DFT results

crystal, space group, system, functional, result
Heusler ScPd2In, Fm-3m, -, r2SCAN+rVV10, shear elastic modulus 46 GPa; E-modulus 124 GPa
Mn2Sn3O8, C2/m, -, r2SCAN meta-GGA, volumetric mass density 5.87 g/cc; ΔE vs. competing phases 84 meV per atom; cohesive energy 4.81 eV atom⁻¹
Ag2AlBO4, I-4, -, AFQMC on the volume (against r2SCAN), relative AFQMC correction to the equilibrium volume 0.1 %
half-Heusler TiRhSb, F-43m, -, r2SCAN meta-GGA, volumetric mass density 7.96 g/cc; ΔE vs. competing phases -271 meV per atom; cohesive energy 5.16 eV atom⁻¹
In2AlAsSe3, Cm, -, r2SCAN+rVV10, volumetric mass density 4.84 g/cc; ΔE vs. competing phases 52 meV per atom; cohesive energy 3.54 eV atom⁻¹
CrGe, P2_13, (210) surface plane, r2SCAN meta-GGA, surface energy γ 1.14 J/m2
NaAl(SO4)2, C2/m, -, r2SCAN+rVV10, net spin moment 0.00 Bohr magnetons per atom
RbNa2YI6, R3, -, r2SCAN+rVV10, volume per atom 41.4 Å^3/atom